First-principles data

Formula, Space group, Case, Functional, Net magnetic moment [μB/atom], expt.
tetragonal Al2CoRh(1 1 0), No. 123, 4.2 Å slab, WC, 0.2, -
Li6VBr7Cl, I4mm, -, LDA, 0.2, -
rhombohedral CoFe, No. 166, -, PBEsol, 2.2, CoFe (Pm-3m): saturation moment per atom 2.42 μB (ordered alloy)
monoclinic CrOsSb3As, No. 6, -, PBEsol, 0.3, -
orthorhombic CoFe2, No. 69, -, PBE, 2.3, -
Cu6Ni, -, "(001) film, t_film ≈ 8 Å, surface ∥ parent {311}_cubic, outermost Cu → Ru", LDA, 0.1, -
tetragonal Cu2Co(0 0 1), No. 139, 22.0 Å slab, PBE, 0.5, -
tetragonal PdPtFe2(1 0 0), No. 139, 7.6 Å slab, r2SCAN+rVV10, 1.8, -
La2FeO2S2, C2/m, "(010) surface, 5.8 Å film", PBEsol, 0.5, -
cubic CrKRbCsF6, No. 216, -, r²SCAN, 0.3, -
MnSb4, C2/m, "(110) surface, 11.8 Å film", PBE, 0.6, -
hexagonal Ni2RbCsCl6, No. 187, -, PBE, 0.4, -